Simulation summary

Task: estimate the rev-vdW-DF2 result for Li₂RhGa [F4̄3m, no. 216] ((001)-plane biaxial strain: +2.4%) (remark: doubtful).
Answer: strain energy E_s 4.644 meV atom⁻¹

Q: What does DFT (PBEsol) give for Pt₂SnGeSe₂ [P2₁, no. 4] ((001)-plane biaxial strain: -4.5%)?
A: The strain energy E_s is 73.03 meV atom⁻¹ and the mean in-plane normal stress in the tension-positive convention is -13.96 GPa.

Q: What does vdW-DF2 give for Hg3ZnS2Te2 [P3m1] (+2.4% biaxial strain in the (0001) plane, other dimensions held)?
A: The strain energy E_s is 10.06 meV atom⁻¹ and the mean in-plane normal stress in the tension-positive convention is 1.924 GPa.

Task: estimate the PET-OMat-S (machine-learned potential) result for Mg₄RhPd₂Ag [R3̄m, no. 166] ((0001)-plane biaxial strain: +3%).
Answer: strain energy E_s 15.75 meV atom⁻¹ and mean in-plane normal stress in the tension-positive convention 4.902 GPa

Q: What does SevenNet-l3i5 (machine-learned potential) give for GdCoPb5 [P4/mmm] (+1% biaxial strain in the (001) plane)?
A: The strain energy E_s is 1.033 meV atom⁻¹ and the mean in-plane normal stress in the tension-positive convention is 0.596 GPa.

Task: estimate the PET-MAD-S 1.6 (machine-learned potential) result for Ti5Rh [C2/m] (+3.38% shear strain between [001] and [010]).
Answer: strain energy E_s 3.860 meV atom⁻¹ and σ_shear 2.313 GPa

Task: estimate the SevenNet-l3i5 (machine-learned potential) result for Ga₅N₃P₂ [R3m, no. 160] ((0001)-plane biaxial strain: +1.5%).
Answer: strain energy E_s 3.284 meV atom⁻¹ and mean in-plane normal stress in the tension-positive convention 2.319 GPa

Task: estimate the Stillinger-Weber (force field) result for Hg₅S₂Te₃ [I4̄m2, no. 119] (under +3.38% shear between [001] and [110]).
Answer: strain energy E_s 2.238 meV atom⁻¹ and σ_shear 0.710 GPa